With r2SCAN meta-GGA, we obtain for Eu2STe (P4/mmm) (+1% uniaxial strain along [100]) a mean Fermi velocity of 0.431 10⁵ m/s, a spin polarisation near the Fermi level of 99.15 %, a largest spin moment on one atom of 6.553 μB, an energy relative to the unstrained cell of 0.528 meV/atom and a uniaxial stress, positive in tension of 0.667 GPa.

With r2SCAN meta-GGA, we obtain for RhCu4Al5 (#12) (+4.5% biaxial strain in the (010) plane) a density of states within about 0.2 eV of the Fermi level of 0.278 states/eV per atom, an energy relative to the unstrained cell of 41.88 meV/atom and a mean in-plane stress, positive in tension of 9.300 GPa.